Calculated properties

* V_O defect in amorphous Sn-Zn oxide, Sn/Zn = 1/1, mean of the values at the individual sites: r2SCAN meta-GGA (remark: a learned potential made the glass; probably too shallow; leaves out levels buried in the valence band, so may be too shallow; some of its traps are shallow in r2SCAN, and may ionise in a larger cell) ε_def − E_CBM (occupied Kohn-Sham level), q = 0 -0.69 eV
* H at an interstitial site in amorphous In-Sn oxide (In:Sn = 5:1 at. ratio), mean of the values at the individual sites: DD-PBE0 (remark: a learned potential made the glass; not checked against measurements; leaves out levels buried in the valence band, so may be too shallow; some of its traps are shallow in r2SCAN, and may ionise in a larger cell) occupied KS defect state energy referenced to the conduction-band minimum in the -1 charge state, as OH beside two trapped electrons -1.29 eV
* H_O in a-SnZnO (Sn:Zn = 1:2), mean of the values at the individual sites: HSE06 hybrid DFT (remark: a learned potential made the glass; not checked against measurements; leaves out levels buried in the valence band, so may be too shallow; some of its traps are shallow in r2SCAN, and may ionise in a larger cell) ε_def − E_CBM (occupied Kohn-Sham level), q = -1 -1.03 eV
* an O vacancy holding one H in amorphous In-Sn oxide (In:Sn = 1:1), mean over sites: DD-PBE0 (remark: a learned potential made the glass; not checked against measurements; leaves out levels buried in the valence band, so may be too shallow; some of its traps are shallow in r2SCAN, and may ionise in a larger cell) ε_def − E_CBM (occupied Kohn-Sham level), q = -1 -1.21 eV